DFT results

Task: estimate the r²SCAN ΔSCF on r²SCAN+rVV10 geometries result for an N atom (in a molecule with no bond to the surface; bonded to 2 C and Si; accepting an H bond from O) of intact adsorbed SiMe3(NMe2) on α-cristobalite SiO2(101) with 4.9 single silanols per nm² (coverage 0.61 per nm²) (remark: not checked against measurements).
Answer: N 1s CLS (reference: N bonded to 2 C and 1 Si in gaseous TMSDMA) 0.63 eV, initial-state N 1s binding-energy shift vs. N bound to 2 C and Si in gas-phase (dimethylamino)trimethylsilane (DMATMS) 1.37 eV and core-hole screening contribution to the N 1s BE shift with respect to N bonded to 2 C and one Si in the free Me3SiNMe2 molecule -0.74 eV

Q: What does PBEsol ΔSCF on HSE06 geometries give for an N atom (bonded to 1 Al at 1.86 Å and 3 Ga at 1.96 to 1.99 Å; 2.4 Å from the defect's centre; 4.1 Å into the Al0.25Ga0.75N from the interface at the N face (000-1) of GaN) at interstitial H (charge -1; 5.4 Å into the Al0.25Ga0.75N from the interface at the N face (000-1) of GaN) in a stack of epitaxial Al$_{0.25}$Ga$_{0.75}$N on GaN(0001) with no misfit strain relaxation (remark: atoms' shifts narrowly missed their lab check; one small model of the interface; the alloy is an ordered stand-in; includes this model's interface dipole)?
A: The N 1s binding energy shift referenced to the average in the interior of defect-free GaN is -0.64 eV, the initial-state part of ΔE$_B$(N 1s) w.r.t. the mean E$_B$ of interior sites in GaN with the defect absent is -0.72 eV and the screening contribution to the N 1s core-level shift, referenced to the average inside the GaN without the defect is 0.08 eV.

Task: estimate the RPBE ΔSCF on r²SCAN+rVV10 geometries result for an N atom (bonded to 2 C and Sn) of intact adsorbed Sn(NMe2)4 on adsorbate-free CoSi$_2$(111) cut to expose an intact Si-Co-Si sandwich layer (θ = 0.91 nm⁻²) (remark: not checked against measurements; partly dissociated, with a bond stretched by over 18%; at best metastable, as a reacted form is lower; the hole is probably overscreened in this small cell; a charge-transfer final state, so the main line may lie higher).
Answer: vacuum-referenced N 1s binding-energy shift (using the adsorbate-free surface work function) relative to N bonded to 2 C and Sn in gaseous Sn(NMe2)4 -0.08 eV

Task: estimate the r²SCAN ΔSCF result for a C interstitial defect in wurtzite aluminium nitride (charge +4, atom: N with 1 C at 1.38 Å and 3 Al at 1.96 to 2.09 Å, 1.4 Å from the defect) (remark: such values missed their lab check).
Answer: change in nitrogen 1s binding energy from its perfect-crystal value 4.20 eV, initial-state contribution to the N 1s core-level shift relative to the perfect crystal 4.24 eV and final-state contribution to the N 1s core-level shift relative to the perfect crystal -0.04 eV